Simulation summary

Cu2TeBr6 (R-3) / r²SCAN+rVV10 / ρ_calc 4.89 g/cm3 / E_compound − E_competing phases 39 meV/atom / E_coh 2.54 eV per atom